Simulation summary

## Na3U3TaN8 (space group #166)
r²SCAN results
electron effective mass mn* (density of states): 15 m_e
effective DOS Nc (T = 300 K): 1.5e+21 cm⁻³
E(next same-spin CB) − E(lowest CB): 0.00 eV
effective mass of a hole (m*h): 37 m_e
density of states effective mass of holes: 27 m_e
effective DOS Nv (T = 300 K): 3.5e+21 cm⁻³

## C7H14N4O5S (space group #1)
r2SCAN+rVV10 results
electron effective mass mn* (density of states): 4.2 m_e
effective DOS Nc (T = 300 K): 2.1e+20 cm⁻³
gap to the next-higher conduction band: 0.36 eV
effective mass of a hole (m*h): 14 m_e
density of states effective mass of holes: 12 m_e
effective DOS Nv (T = 300 K): 1e+21 cm⁻³

## Cd2Si(P2O7)2 (space group #15)
r²SCAN results
electron effective mass mn* (density of states): 0.56 m_e
effective DOS Nc (T = 300 K): 1.1e+19 cm⁻³
gap to the next-higher conduction band: 0.79 eV
effective mass of a hole (m*h): 11 m_e
density of states effective mass of holes: 14 m_e
effective DOS Nv (T = 300 K): 1.3e+21 cm⁻³

## Ba6BiAs2P (space group #14)
r2SCAN+rVV10 results
electron effective mass mn* (density of states): 0.25 m_e
effective DOS Nc (T = 300 K): 3.2e+18 cm⁻³
gap to the next-higher conduction band: 0.57 eV
effective mass of a hole (m*h): 2.9 m_e
density of states effective mass of holes: 3.4 m_e
effective DOS Nv (T = 300 K): 1.6e+20 cm⁻³

## Au2(Se2O5)(SeO3)2 (space group #15)
r²SCAN results
electron effective mass mn* (density of states): 2.2 m_e
effective DOS Nc (T = 300 K): 8e+19 cm⁻³
gap to the next-higher conduction band: 0.00 eV
effective mass of a hole (m*h): 6.1 m_e
density of states effective mass of holes: 7.6 m_e
effective DOS Nv (T = 300 K): 5.2e+20 cm⁻³

## BaMnP2S8 (space group #147)
r²SCAN results
electron effective mass mn* (density of states): 3.7 m_e
effective DOS Nc (T = 300 K): 1.8e+20 cm⁻³
E(next same-spin CB) − E(lowest CB): 0.20 eV
exchange splitting between the conduction band minima of the two spin channels: 0.68 eV
effective mass of a hole (m*h): 1.3 m_e
density of states effective mass of holes: 1.5 m_e

## Hg3USe2Cl6 (space group #12)
r2SCAN+rVV10 results
electron effective mass mn* (density of states): 1.0 m_e
effective DOS Nc (T = 300 K): 2.5e+19 cm⁻³
E(next same-spin CB) − E(lowest CB): 0.29 eV
exchange splitting between the conduction band minima of the two spin channels: 0.00 eV
effective mass of a hole (m*h): 38 m_e
density of states effective mass of holes: 9.2 m_e

## CsRb(SeH)2 (space group #6)
r2SCAN+rVV10 results
electron effective mass mn* (density of states): 0.38 m_e
effective DOS Nc (T = 300 K): 5.8e+18 cm⁻³
gap to the next-higher conduction band: 0.30 eV
effective mass of a hole (m*h): 1.5 m_e
density of states effective mass of holes: 1.9 m_e
effective DOS Nv (T = 300 K): 6.6e+19 cm⁻³

## KNiPO4·H2O (space group #31)
r2SCAN+U results
electron effective mass mn* (density of states): 23 m_e
effective DOS Nc (T = 300 K): 2.7e+21 cm⁻³
E(next same-spin CB) − E(lowest CB): 0.00 eV
effective mass of a hole (m*h): 17 m_e
density of states effective mass of holes: 15 m_e
effective DOS Nv (T = 300 K): 1.4e+21 cm⁻³

## CdZnMnTe3 (space group Imm2)
r2SCAN+rVV10 results
electron effective mass mn* (density of states): 0.26 m_e
effective DOS Nc (T = 300 K): 3.2e+18 cm⁻³
E(next same-spin CB) − E(lowest CB): 0.24 eV
effective mass of a hole (m*h): 0.89 m_e
density of states effective mass of holes: 1.8 m_e
effective DOS Nv (T = 300 K): 6.1e+19 cm⁻³

## Ca3Ge4 (space group P63/m)
r²SCAN results
electron effective mass mn* (density of states): 3.1 m_e
effective DOS Nc (T = 300 K): 1.4e+20 cm⁻³
gap to the next-higher conduction band: 0.00 eV
effective mass of a hole (m*h): 1.3 m_e
density of states effective mass of holes: 3.8 m_e
effective DOS Nv (T = 300 K): 1.8e+20 cm⁻³

## Ba2MgFe2B2P4O18 (space group #2)
r2SCAN+U results
electron effective mass mn* (density of states): 23 m_e
effective DOS Nc (T = 300 K): 2.8e+21 cm⁻³
E(next same-spin CB) − E(lowest CB): 0.08 eV
effective mass of a hole (m*h): 49 m_e
density of states effective mass of holes: 19 m_e
effective DOS Nv (T = 300 K): 2.1e+21 cm⁻³

## LiGeSbF6 (space group #143)
r2SCAN+rVV10 results
electron effective mass mn* (density of states): 3.8 m_e
effective DOS Nc (T = 300 K): 1.9e+20 cm⁻³
gap to the next-higher conduction band: 0.50 eV
effective mass of a hole (m*h): 7.0 m_e
density of states effective mass of holes: 11 m_e
effective DOS Nv (T = 300 K): 8.6e+20 cm⁻³

## La2O2ICl (space group #99)
r²SCAN results
electron effective mass mn* (density of states): 1.1 m_e
effective DOS Nc (T = 300 K): 2.9e+19 cm⁻³
gap to the next-higher conduction band: 0.42 eV
effective mass of a hole (m*h): 1.1 m_e
density of states effective mass of holes: 3.2 m_e
effective DOS Nv (T = 300 K): 1.4e+20 cm⁻³

## Sr6CdSn(BO3)6 (space group #148)
r²SCAN results
electron effective mass mn* (density of states): 0.59 m_e
effective DOS Nc (T = 300 K): 1.1e+19 cm⁻³
gap to the next-higher conduction band: 1.56 eV
effective mass of a hole (m*h): 11 m_e
density of states effective mass of holes: 13 m_e
effective DOS Nv (T = 300 K): 1.1e+21 cm⁻³

## TmZn3P3 (space group #194)
r²SCAN results
electron effective mass mn* (density of states): 2.9 m_e
effective DOS Nc (T = 300 K): 1.2e+20 cm⁻³
gap to the next-higher conduction band: 0.00 eV
effective mass of a hole (m*h): 0.44 m_e
density of states effective mass of holes: 0.73 m_e
effective DOS Nv (T = 300 K): 1.6e+19 cm⁻³

## C12H11ClN2O (space group #4)
r2SCAN+rVV10 results
electron effective mass mn* (density of states): 18 m_e
effective DOS Nc (T = 300 K): 1.9e+21 cm⁻³
gap to the next-higher conduction band: 0.00 eV
effective mass of a hole (m*h): 9.1 m_e
density of states effective mass of holes: 7.6 m_e
effective DOS Nv (T = 300 K): 5.3e+20 cm⁻³

## CrVO4-type InPO4
r²SCAN results
electron effective mass mn* (density of states): 0.38 m_e
effective DOS Nc (T = 300 K): 6e+18 cm⁻³
gap to the next-higher conduction band: 3.45 eV
effective mass of a hole (m*h): 1.7 m_e
density of states effective mass of holes: 1.7 m_e
effective DOS Nv (T = 300 K): 5.4e+19 cm⁻³

## C5H4Cl2N2O (space group #33)
r2SCAN+rVV10 results
electron effective mass mn* (density of states): 11 m_e
effective DOS Nc (T = 300 K): 9.8e+20 cm⁻³
gap to the next-higher conduction band: 0.00 eV
effective mass of a hole (m*h): 5.4 m_e
density of states effective mass of holes: 10 m_e
effective DOS Nv (T = 300 K): 8.4e+20 cm⁻³

## Ni2Mn3Nb(PO4)6 (space group P1)
r2SCAN+U results
electron effective mass mn* (density of states): 1.5 m_e
effective DOS Nc (T = 300 K): 4.6e+19 cm⁻³
E(next same-spin CB) − E(lowest CB): 0.41 eV
exchange splitting between the conduction band minima of the two spin channels: 0.11 eV
effective mass of a hole (m*h): 3.5 m_e
density of states effective mass of holes: 2.3 m_e

## SrTeO3 (space group #14)
r²SCAN results
electron effective mass mn* (density of states): 2.2 m_e
effective DOS Nc (T = 300 K): 8e+19 cm⁻³
gap to the next-higher conduction band: 0.18 eV
effective mass of a hole (m*h): 5.1 m_e
density of states effective mass of holes: 9.1 m_e
effective DOS Nv (T = 300 K): 6.9e+20 cm⁻³

## ZnNi2O4 (space group #1)
r2SCAN+U results
electron effective mass mn* (density of states): 1.4 m_e
effective DOS Nc (T = 300 K): 4.1e+19 cm⁻³
E(next same-spin CB) − E(lowest CB): 0.06 eV
exchange splitting between the conduction band minima of the two spin channels: 0.53 eV
effective mass of a hole (m*h): 3.5 m_e
density of states effective mass of holes: 2.3 m_e

## Zn2FeNpO6 (space group P-1)
r2SCAN+U results
electron effective mass mn* (density of states): 2.4 m_e
effective DOS Nc (T = 300 K): 9.5e+19 cm⁻³
E(next same-spin CB) − E(lowest CB): 0.21 eV
exchange splitting between the conduction band minima of the two spin channels: 0.26 eV
effective mass of a hole (m*h): 6.6 m_e
density of states effective mass of holes: 3.7 m_e

## Mg3V2O8 (space group R-3m)
r²SCAN results
electron effective mass mn* (density of states): 19 m_e
effective DOS Nc (T = 300 K): 2.1e+21 cm⁻³
gap to the next-higher conduction band: 0.00 eV
effective mass of a hole (m*h): 3.3 m_e
density of states effective mass of holes: 10 m_e
effective DOS Nv (T = 300 K): 8.3e+20 cm⁻³